First-principles data

compound	space group	system	method	remark	maximum zone-center phonon frequency (no LO-TO splitting) [cm^-1]
V5Ni	P2/m	-	r²SCAN	without LO-TO splitting	306
YAsTe	P4/nmm	at 4.5 GPa	PBEsol	without LO-TO splitting	215